DFT results

formula; symmetry; system; method; free-carrier plasma frequency ω_p [eV]
tetragonal AlInZr; I4₁/amd; -; r2SCAN, from the optical spectrum; 3.49
rock-salt InAs; Fm-3m; -; r2SCAN, from the optical spectrum; 6.75
orthorhombic Ga₄Tb₃Pr₂; Pnma; wavelength: 633, thickness: 10; r2SCAN+rVV10, from the optical spectrum; 1.25
Mn3Fe; Pmmm; -; r2SCAN, from the optical spectrum; 4.26
PdCd; P4/mmm; wavelength: 633, thickness: 10; r2SCAN, from the optical spectrum; 7.23
rhombohedral AgSb₃; R3̄m; -; r2SCAN+rVV10, from the optical spectrum; 7.86
hexagonal PtPrSb; P6₃mc; -; r2SCAN, from the optical spectrum; 2.25
1T-ZrTe₂; -; -; r2SCAN, from the optical spectrum; 2.26
Cu3HfTe4; P-43m; -; r2SCAN+rVV10, from the optical spectrum; 2.55
tetragonal Zn₂Au; I4/mmm; -; r2SCAN, from the optical spectrum; 8.67
NbPSe; Immm; wavelength: 555, thickness: 200; PBEsol, from the optical spectrum; 3.26
orthorhombic UYB₈; Cmmm; -; r2SCAN, from the optical spectrum; 2.07